Simulation summary

crystal & space group & case & theory & result \\
\hline
AgSi2Bi3 & Cc & - & r2SCAN & formation enthalpy 0.36 eV/atom \\
LiRuO3 & R3c & (11-20) surface, 7.5 Å film & MS-PBEl & work function 5.50 eV \\